Computed values

InGaP2 [P3m1], +1.5% equibiaxial strain in (0001) | r2SCAN | calculated E_gap: 0.7 eV [experimental value: unstrained InGaP2 (phase not stated): band gap 1.86 eV (lattice-matched to GaAs; varies with ordering)]
Hf2Zr2Se7Te [Cm], +1% uniaxial strain along [001] | HSE06+D3(BJ) | calculated E_gap: 0.4 eV
L10 FePt, under 4 GPa | HSE06 | calculated E_gap: 0.0 eV
C9H7As3 [P-1], under 1 GPa | HSE06+D3(BJ) | calculated E_gap: 1.1 eV
Pb2Zn2SeTe3 [P-4m2], under 3 GPa | r2SCANh (remark: doubtful: the step to a band edge, which was taken from another method's bands, may not hold here) | calculated E_gap: 0.3 eV
Ba2AgAu4Sb3 [P-4m2], +2.25% uniaxial strain along [110] | MVS | calculated E_gap: 0.0 eV
Ca2AsH [P4/nmm] | PBEsol+SOC | calculated E_gap: 0.7 eV
Na2TlBr3 [Immm] | mBEEF | calculated E_gap: 3.8 eV